DFT results

Formula & Space group & System & Theory & Remark & Result \\
\hline
Ti$_3$Fe$_3$Ir$_3$In$_2$Ga & Imm2 & - & MACE-MPA-0 (machine-learned potential) & - & volume 14.8 Å^3/atom \\
TiPt$_2$S$_3$Se$_3$ & P3m1 & -4.5% (0001) biaxial strain & r²SCAN+D3(BJ) & - & calculated bandgap 0.00 eV \\
KLiZnTe$_2$ & I$\bar{4}$m2 & - & r2SCAN meta-GGA & - & volumetric mass density 4.238 g/cm^3; nearest-neighbor distance averaged over all atoms 2.929 Å; cell length a 4.386 Å; lattice parameter c 14.93 Å; average nearest-neighbor distance at the 4-coordinate Te site 2.722 Å \\
In$_2$GeTe & I$\bar{4}$2d & +1.6% biaxial strain in (001), no Poisson relaxation & DFT (PBEsol) & without LO-TO splitting & top zone-centre optical mode 228 cm^-1 \\